| Compound | System | Method | Remark | Result |
|---|---|---|---|---|
| Hf(OMe)4 adsorbed on bare RuO2(110) | coverage 0.85 per nm², intact | r2SCAN+rVV10 | the slab's magnetism is unchecked; the slab's magnetism is probably much exaggerated | shortest adsorbate–surface Hf–O distance 2.23 Å; shortest adsorbate–surface O–Ru distance 2.01 Å; maximum change in Hf–O bond length upon adsorption 0.293 Å; maximum change in C–O bond length upon adsorption 0.026 Å; maximum change in C–H bond length upon adsorption 0.011 Å |
| HfBr4 adsorbed on amorphous SiO2 with 4.1 OH per nm² | coverage 0.69 per nm², intact | r2SCAN+rVV10 | distant slab atoms move, so it may depend on the cell's size; one small patch, and a learned potential made the glass; the surface is metastable, as it has a lower form | shortest adsorbate–surface Hf–O distance 2.32 Å; O-H(surf)···Br hydrogen bond length (shortest, H···Br) 2.45 Å; maximum change in Br–Hf bond length upon adsorption 0.158 Å |